At the HISS level, antisite selenium on the zinc sublattice (Se_Zn) in zinc-blende ZnSe (total magnetic moment 1 μB for q = +1 and 0 μB for q = 0) (remark: this method missed its lab check) shows a (+1/0) donor level above the valence band of 0.66 eV and a (+1/0) donor level below the conduction band of 2.20 eV.
According to HSE06, palladium in an interstitial position (Pdᵢ) in inverse spinel zinc orthostannate (P4₁22) (remark: a lower state may be missing; less sure for a partly filled d or f shell; the host's gap may be too narrow; this method missed its lab check) has a (+4/+3) transition level above the valence band of 0.62 eV, a (+4/+3) transition level below the conduction band of 2.69 eV, a (+3/+2) triple donor level above the valence band of 1.23 eV, a (+3/+2) triple donor level below the conduction band of 2.08 eV, a (+2/+1) double donor level above the valence band of 1.97 eV and a (+2/+1) double donor level below the conduction band of 1.34 eV.